CeMnGe (space group P4/nmm) | r2SCAN | E_form -0.64 eV/atom
F₃O₃Tl₃W (space group R3, #146) | r2SCAN+rVV10 | E_form -2.09 eV/atom
AgBaLaS₃ (space group Cmcm, #63) | r2SCAN | E_form -1.95 eV/atom
BGeTa₂W₄ (space group Pmmm, #47) | r2SCAN | E_form 0.17 eV/atom